{"compound": "Y2Si2O7", "space_group": "P2_1/m", "system": "Bi(Si) (site 1 of 2), on 1 of 8 sublattice sites", "method": "SCAN+rVV10", "net spin magnetization integrated over the cell [μB]": 1, "largest on-site spin moment [μB]": 0.228}
{"compound": "Ba2LaRuO6", "space_group": "P-1", "system": "Sc substituting for Ba, 1 in 6", "method": "WC", "remark": "not the ground state", "net spin magnetization integrated over the cell [μB]": 8, "largest on-site spin moment [μB]": 1.753}
{"compound": "2H-AlN", "system": "Ru(Al), on 1 of 36 sublattice sites", "method": "r²SCAN+rVV10", "net spin magnetization integrated over the cell [μB]": 1, "largest on-site spin moment [μB]": 0.556}
{"compound": "Mg2VI6", "space_group": "P-31m", "system": "neutral F interstitial, 27-atom cell", "method": "DFT (LDA)", "net spin magnetization integrated over the cell [μB]": 8, "largest on-site spin moment [μB]": 2.873}
{"compound": "MnB2TiO6", "space_group": "R-3", "system": "Al substituting for B, 7.14% Al", "method": "DFT (LDA)", "net spin magnetization integrated over the cell [μB]": 35, "largest on-site spin moment [μB]": 4.417}
{"compound": "n = 2 Ruddlesden–Popper Sr3Ti2O7", "system": "Bi(Ti), on 1 of 8 sublattice sites", "method": "AM05", "remark": "doubtful", "net spin magnetization integrated over the cell [μB]": 0.004, "largest on-site spin moment [μB]": 0.001}
{"compound": "CuCrO2", "space_group": "C2/m", "system": "Cu(Cr)[0], cell size N_atoms = 32", "method": "r²SCAN-L", "net spin magnetization integrated over the cell [μB]": 3, "largest on-site spin moment [μB]": 2.692}
{"compound": "Cs2PdH4", "space_group": "P4_2/mnm", "system": "V(H)[0] (site 2 of 2), cell size N_atoms = 28", "method": "LAK", "net spin magnetization integrated over the cell [μB]": 1, "largest on-site spin moment [μB]": 0.326}
{"compound": "scheelite-type ZrSiO4", "system": "Zn(Si), on 1 of 8 sublattice sites", "method": "N12", "net spin magnetization integrated over the cell [μB]": 1.999, "largest on-site spin moment [μB]": 0.254}
{"compound": "stannite Cu2CdSnSe4", "system": "Co(Cu), on 1 of 8 sublattice sites", "method": "r²SCAN+rVV10", "remark": "doubtful: the moment doesn't fit the electron count, so bands are partly filled on this k-mesh", "net spin magnetization integrated over the cell [μB]": 2.37, "largest on-site spin moment [μB]": 2.208}
{"compound": "PdCo2NiGe2", "space_group": "P3m1", "system": "Mn(Ni), on 1 of 6 sublattice sites", "method": "DFT-HSE06", "remark": "doubtful", "net spin magnetization integrated over the cell [μB]": 23.12}
{"compound": "KAsS3", "space_group": "P2_1", "system": "S(As)[0], cell size N_atoms = 30", "method": "DFT-r2SCAN", "net spin magnetization integrated over the cell [μB]": 1, "largest on-site spin moment [μB]": 0.241}
{"compound": "Mg3N2", "space_group": "Ia-3", "system": "Mn substituting for Mg, 1 in 24", "method": "DFT-r2SCAN", "net spin magnetization integrated over the cell [μB]": 5, "largest on-site spin moment [μB]": 3.975}
{"compound": "cubic perovskite CsVF3", "system": "F(i)[0], cell size N_atoms = 30", "method": "DFT-PBEsol", "remark": "doubtful", "net spin magnetization integrated over the cell [μB]": 0.002, "largest on-site spin moment [μB]": 2.361}
{"compound": "VNi14Ge", "space_group": "P4/mmm", "system": "Ge(Ni)[0] (site 4 of 5), cell size N_atoms = 32", "method": "DFT-HSE06", "net spin magnetization integrated over the cell [μB]": 13.37, "largest on-site spin moment [μB]": 1.161}
{"compound": "Cd7HgS7Se", "space_group": "R3m", "system": "V(Cd)[0] (site 7 of 7), cell size N_atoms = 48", "method": "DFT-PBEsol", "remark": "doubtful", "net spin magnetization integrated over the cell [μB]": 0.134, "largest on-site spin moment [μB]": 0.068}